compound & system & functional & remark & principal ²⁷Al hyperfine coupling of smallest magnitude [MHz] & intermediate-magnitude principal value of the ²⁷Al hyperfine tensor [MHz] & principal ²⁷Al hyperfine coupling of largest magnitude [MHz] \\
\hline
wurtzite aluminum nitride & strontium-on-aluminum substitution (SrAl), charge +2, spin 3/2, about Cs symmetry, nucleus: Al with 4 N at 1.87 to 1.92 Å, 1.92 Å from the atom with the most spin & HSE06 hybrid DFT & the ground state is unsure; the isotropic part lacks core polarization & -8.23 & -9.02 & -9.23 \\
α-alumina & hydrogen-zinc pair (H$_{\mathrm{i}}$–Zn$_{\mathrm{Al}}$), charge +2, spin 1, about C1 symmetry, nucleus: Al with 6 O at 1.83 to 2.02 Å, 2.0 Å from the atom with the most spin & HSE06 hybrid DFT & the isotropic part lacks core polarization & -11.9 & -12.2 & -13.5 \\